Compound, Symmetry, Case, Method, Calculated Eg^dir [eV]
K4H2ClBr, P2/m, -1.5% biaxial strain in the (001) plane, r2SCAN, 4.221